{"compound": "ordered AlP₀.₅As₀.₅", "space_group": "R3m, rhombohedral", "system": "(11-20) surface, 7.9 Å film", "method": "PBE+D3(BJ)", "conduction band minimum below the vacuum level [eV]": 4.27}